* Cu in Fm-3m, Si-F pair (Si on Cu's site and F on Cu's site), 108-site supercell, 1.80 Å apart, on lattice sites 2.53 Å apart, sharing 4 host neighbours: RPBE on rescaled r2SCAN geometries (remark: the same calculation in r2SCAN missed its lab check on indium's pairs in Cu and Ag) pair binding energy (positive when binding is favorable) 0.011 eV
* α-PbO2-type GeO2, vanishing stress tensor: DFT (LDA) (remark: the same calculation in r2SCAN+rVV10 missed its lab check; the α-PbO2-type cell's phonons weren't tested) relative phase energy E − E(rutile) 90.8 meV per formula unit